Calculations on LiRh4Al3 (space group Im-3m) with r2SCAN meta-GGA yield a magnetic moment of 0.00 μB per atom. With r2SCAN+rVV10, we obtain for Ba2InI (space group Cmcm) a magnetic moment of 0.00 μB per atom. Calculations on Br1 Sb1 Zn1 (space group Cmcm, no. 63) with rev-vdW-DF2 yield a magnetic moment of 0.00 μB per atom. Calculations on C2 Y3 (space group P-3m1, no. 164) with r2SCAN+rVV10 yield a magnetic moment of 0.00 μB per atom. Calculations on Pd3 S4 Y1 (space group Pm-3n, no. 223) with r2SCAN meta-GGA yield a magnetic moment of 0.00 μB per atom. Calculations on Mg3 Pt2 Sc3 (space group P4/mmm, no. 123) with r2SCAN meta-GGA yield a magnetic moment of 0.00 μB per atom. With r2SCAN meta-GGA, we obtain for Ca2PtRhO6 (space group P21/c) (remark: the magnetic order is undecided) a magnetic moment of 0.00 μB per atom. With r2SCAN meta-GGA, we obtain for Ag2 K1 P1 S4 (space group I-42m, no. 121) a magnetic moment of 0.00 μB per atom. Calculations on LaCu3 (space group R-3m) with r2SCAN meta-GGA yield a magnetic moment of 0.00 μB per atom. With r2SCAN+rVV10, we obtain for trigonal Bi2MnSe4 (remark: the magnetic order is undecided) a magnetic moment of 0.71 μB per atom. Calculations on Ge1 Sb2 Ti5 (space group I4/mcm, no. 140) with r2SCAN meta-GGA yield a magnetic moment of 0.00 μB per atom. Calculations on Cu2 Mo1 O4 (space group Fddd, no. 70) with r2SCAN+U yield a magnetic moment of 0.00 μB per atom. Calculations on CO2 (space group P42/mnm) with r2SCAN+rVV10 yield a magnetic moment of 0.00 μB per atom. With r2SCAN+rVV10, we obtain for Sb4 Sn1 Te7 (space group P-3m1, no. 164) a magnetic moment of 0.00 μB per atom. With r2SCAN+rVV10, we obtain for Ag1 Bi2 K1 O4 (space group C2/m, no. 12) a magnetic moment of 0.00 μB per atom. With r2SCAN meta-GGA, we obtain for Co1 Fe1 La2 O8 Sr2 (space group Amm2, no. 38) a magnetic moment of 0.00 μB per atom. With r2SCAN meta-GGA, we obtain for Ag2 Pt3 (space group R-3m, no. 166) a magnetic moment of 0.00 μB per atom. Calculations on Hf3 N4 Y1 (space group Pm-3m, no. 221) with r2SCAN meta-GGA yield a magnetic moment of 0.00 μB per atom. Calculations on Ag16 Mo1 S8 Se16 Sn7 (space group Pm, no. 6) with r2SCAN+rVV10 (remark: the magnetic order is undecided) yield a magnetic moment of 0.04 μB per atom. Calculations on Hf4 N5 Nb1 (space group P6_3/mmc, no. 194) with r2SCAN meta-GGA yield a magnetic moment of 0.00 μB per atom. Calculations on As2 O8 Pb1 Sr2 (space group R-3m, no. 166) with r2SCAN meta-GGA yield a magnetic moment of 0.00 μB per atom. With r2SCAN meta-GGA, we obtain for Ce1 Cu6 Si2 (space group P4/mmm, no. 123) a magnetic moment of 0.00 μB per atom. Calculations on Ba8 O24 Sb4 Zr3 (space group P-3m1, no. 164) with HSE06 hybrid DFT yield a magnetic moment of 0.00 μB per atom. With r2SCAN+rVV10, we obtain for CrB-type ScSi a magnetic moment of 0.00 μB per atom. With r2SCAN meta-GGA, we obtain for Ca1 Ge4 Rh6 (space group P-6m2, no. 187) a magnetic moment of 0.00 μB per atom. With r2SCAN meta-GGA, we obtain for S6 Y5 (space group C2/m, no. 12) a magnetic moment of 0.00 μB per atom. With r2SCANh, we obtain for Bi7 In8 La1 O24 (space group P1, no. 1) a magnetic moment of 0.00 μB per atom. With r2SCAN meta-GGA, we obtain for Ti15MoS32 (space group R-3m) a magnetic moment of 0.00 μB per atom. Calculations on Gd2 Hf1 S5 (space group Pnma, no. 62) with r2SCAN meta-GGA yield a magnetic moment of 0.00 μB per atom. Calculations on As2 O1 Sr4 (space group I4/mmm, no. 139) with r2SCAN+rVV10 yield a magnetic moment of 0.00 μB per atom. Calculations on Cd1 Cu16 Fe7 Se32 Sn8 (space group I-42m, no. 121) with r2SCAN meta-GGA yield a magnetic moment of 0.00 μB per atom. Calculations on Pd2 Si1 Sr2 (space group C2/c, no. 15) with r2SCAN+rVV10 yield a magnetic moment of 0.00 μB per atom.